Computed values

B on C's site with added H near the interface of SiO2 on the polar faces of 4H-SiC, 3.8 Å into the 4H-SiC from interface 1, the Si face, (0001), of 4H-SiC against SiO2
functional: HISS
remark: one site in one model; a metastable level in HSE06; the passivant doesn't stay bonded at the defect; the same calculation in HSE06 missed its lab check
trap energy E_T − E_V for the -1/-2 transition, with E_V of 4H-SiC: 2.60 eV

Si dangling bond (backed by three C) with added SH near the interface of Al2O3 on 4H-SiC(0001), in the 4H-SiC, 0.9 Å away from interface 1 with Al₂O₃, Si face (0001)
functional: TASK
remark: one site in one model; a metastable level in HSE06; a lower structure may be missing; the passivant also bonds to other atoms; the passivant doesn't stay bonded at the defect; the defect moves or rebonds away from this site; its depth differs with its charge; the same calculation in HSE06 missed its lab check
trap energy E_T − E_V for the +2/+1 transition, with E_V of 4H-SiC: 0.10 eV